First-principles data

Sr$_{5}$Si$_{3}$ (I4/mcm), +1.5% biaxial strain in the (001) plane, other dimensions held / DFT (PBEsol) / E$_{strained}$ − E$_{unstrained}$ 3.069 meV atom⁻¹ / average in-plane normal stress (+ tensile, − compressive) 1.213 GPa
ordered HgS$_{0.5}$Te$_{0.5}$ (R3m), +1.5% uniaxial strain along [11-20] / Stillinger-Weber (force field) / E$_{strained}$ − E$_{unstrained}$ 0.850 meV atom⁻¹ / uniaxial stress (tension positive) 0.655 GPa
Sn$_{2}$Ge$_{2}$SeTe$_{3}$ (Cm), -2% uniaxial strain along [001] / DFT (PBE) / E$_{strained}$ − E$_{unstrained}$ 1.223 meV atom⁻¹ / uniaxial stress (tension positive) -0.636 GPa
In$_{3}$Al$_{3}$P$_{2}$As$_{4}$ (Cm), +1.6% biaxial strain in the (010) plane / PET-OMat-S (machine-learned potential) / E$_{strained}$ − E$_{unstrained}$ 4.906 meV atom⁻¹ / average in-plane normal stress (+ tensile, − compressive) 1.919 GPa
KInS$_{2}$ (R$\bar{3}$m), +1.5% biaxial strain in the (0001) plane / MACE-MPA-0 (machine-learned potential) / E$_{strained}$ − E$_{unstrained}$ 3.472 meV atom⁻¹ / average in-plane normal stress (+ tensile, − compressive) 1.474 GPa
scandium tantalate (Pc), -1% biaxial strain in the (010) plane / DFT (PBEsol) / E$_{strained}$ − E$_{unstrained}$ 1.791 meV atom⁻¹ / average in-plane normal stress (+ tensile, − compressive) -2.538 GPa
SnSSe, sheet, +3% biaxial strain in its plane / DFT-LDA / E$_{strained}$ − E$_{unstrained}$ 18.55 meV atom⁻¹ / average in-plane stress σ$_{2D}$ (+ tensile, − compressive) 2.297 N/m
ordered In$_{0.5}$Al$_{0.5}$P (P3m1), +3% uniaxial strain along [1-100], other dimensions held / SevenNet-l3i5 (machine-learned potential) / E$_{strained}$ − E$_{unstrained}$ 7.493 meV atom⁻¹ / uniaxial stress (tension positive) 3.417 GPa